Computed values

Task: estimate the rev-vdW-DF2 result for CHCHCCCHCHC on the (211) surface of iridium.
Answer: shortest C-Ir distance (adsorbate C, surface Ir) 1.91 Å and longest carbon-carbon bond length in the adsorbate 1.48 Å